Simulation summary

DFT (r2SCAN) run on α-Al2O3 (R-3c), nitrogen–silicon defect pair (N_O–Si_Al), lowest formation energy configuration for each q (remark: not checked against measurements) finished: lowest principal value of the elastic dipole (positive if it expands the crystal) (charge 0) = -2.5 eV, middle principal value of the elastic dipole (positive if it expands the crystal) (charge 0) = -1.5 eV, highest principal value of the elastic dipole (positive if it expands the crystal) (charge 0) = -0.1 eV